At the r2SCAN+U level, orthorhombic La₂CuO₄ shows a net magnetic moment μ of 0.0 μ_B/atom.
At the r2SCAN+U level, LiCu4FeO8 (space group F-43m) shows a net magnetic moment μ of 0.2 μ_B/atom.
According to r²SCAN, Co₄NiCd₅ (space group P4/mmm, No. 123) (remark: the magnetic order is undecided) has a net magnetic moment μ of 0.0 μ_B/atom.
According to r2SCAN+U, RaCaCrF₇ (space group P2₁/c, No. 14) (remark: the magnetic order is undecided) has a net magnetic moment μ of 0.3 μ_B/atom.
According to r²SCAN, Na₅Pd₂Tl₅ (space group R3̄m, No. 166) has a net magnetic moment μ of 0.0 μ_B/atom.
At the r2SCAN+U level, SrCaCrNbO₆ (space group Pc, No. 7) shows a net magnetic moment μ of 0.0 μ_B/atom.
According to r2SCAN+rVV10, In3AlP4 (space group I-42m) has a net magnetic moment μ of 0.0 μ_B/atom.
According to r²SCAN, Ta₃Ga₂ (space group P4/mbm, No. 127) has a net magnetic moment μ of 0.0 μ_B/atom.
At the r²SCAN level, Ca₁₁Cd₄In₉ (space group Cmmm, No. 65) shows a net magnetic moment μ of 0.0 μ_B/atom.
According to r²SCAN, BaVTeO6 (space group P-31c) has a net magnetic moment μ of 0.0 μ_B/atom.
At the r2SCAN+U level, Na₂FeF₅ (space group C2/c, No. 15) shows a net magnetic moment μ of 0.0 μ_B/atom.
According to r²SCAN, Ag₂BeGeSe₄ (space group I4̄, No. 82) has a net magnetic moment μ of 0.0 μ_B/atom.
At the r2SCANh level, HgP₂ (space group P6₃/mmc, No. 194) shows a net magnetic moment μ of 0.0 μ_B/atom.
At the r2SCAN+rVV10 level, V₃MoO₆ (space group R3, No. 146) shows a net magnetic moment μ of 0.0 μ_B/atom.
At the r²SCAN level, β-BiNbO₄ shows a net magnetic moment μ of 0.0 μ_B/atom.
At the r²SCAN level, Er₂CuS (space group Cmcm, No. 63) (remark: 4f moments left out) shows a net magnetic moment μ of 0.0 μ_B/atom.